Simulation summary

According to r2SCAN+rVV10, Be2Zn3S3Se2 (R3m, no. 160) has a calculated largest energy gap near the Fermi level of 2.599 eV and a calculated HOMO-LUMO gap of 2.599 eV.

According to r2SCAN meta-GGA, IrIn2 (Fm-3m, no. 225) has a lattice parameter a of 6.354 angstrom, a mass density of 10.92 g/cm^3, an avg. NN distance rNN of 2.751 angstrom and an average nearest-neighbor distance around Ir (CN = 8) of 2.751 angstrom.

According to HSE06 hybrid DFT, a WRuCu2Al6(010) slab (Amm2, no. 38) (8.5 Å thick film) has an electronic density of states near the Fermi level (within about 0.2 eV) of 0.293 states/eV per atom.

At the HSE06 hybrid DFT level, the (10-11) surface of Ta2W2Mo (R-3m) (11.3 Å film) shows a calculated bandgap energy of 0.00 eV.

At the rev-vdW-DF2 level, Cd6Zn6S9TeSe2 (P31m) shows an average electron effective mass of 0.11 m₀.

At the r2SCAN meta-GGA level, a neutral N vacancy defect (site 5 of 6) in Sc4InGaN6 (Pmm2, no. 25) (supercell of 24 atoms) shows a mean outward relaxation of the nearest neighbours around the defect of 0.054 angstrom and a maximum host-atom displacement of 0.069 angstrom.

At the r2SCAN+D3(BJ) level, a sheet of MgV2O2F8 (C2/m) (2 layers) shows a calculated smallest direct gap of 3.802 eV.

At the EAM (force field) level, Mg4Co (C2/c, no. 15) (remark: doubtful: it relaxed to a cell whose proportions differ from the given one's by over 8%) shows a lowest q = 0 optical phonon frequency ν_opt (minus sign if imaginary) of 31.91 cm⁻¹.